| Formula | Space group | System | Theory | Result |
|---|---|---|---|---|
| orthorhombic HfVSe4 | Cmmm | ε_[100] = +3%, uniaxial | LDA | density of states within about 0.2 eV of the Fermi level 0.648 states/eV per atom; spin polarisation near the Fermi level 64.83 %; largest spin moment on one atom 0.896 μB |
| cubic rubidium hexabromostannate | - | in the Rb2SnCl6 lattice | PBE | birefringence (extraordinary less ordinary index) 0.000 |